Calculated properties

Calculations on Zr substituting for Cu in CuBS2 (I-42d) (1 in 10) with DFT-r2SCAN yield a substitution energy of 2.26 eV.
Calculations on substitutional calcium on the strontium site (CaSr) in tetragonal Sr4SbAs (P4/mmm) (1-in-16 replacement) with DFT-HSE06 yield a substitution energy of 0.10 eV.
With DFT-PBEsol, we obtain for substitutional cadmium on the gallium site (CdGa) in tetragonal ZnGa2SiAs4 (I-42m) (1-in-10 replacement) a substitution energy of 1.13 eV.
With DFT-r2SCAN, we obtain for substitutional calcium on the barium site (CaBa) (site 2 of 2) in trigonal Ba3ZrFe2O9 (P-3m1) (1-in-9 replacement) (remark: doubtful: the cells may differ in a second way, such as a distortion that only some of them made, so their differences needn't come from the stated change) a substitution energy of 0.20 eV.